First-principles data

Within HSE06, a lithium substitutional on indium in alpha-copper indium selenide (1 out of 10) (remark: doubtful: it includes the strain energy of another functional's geometry) is found to have a ΔE_sub of 0.91 eV.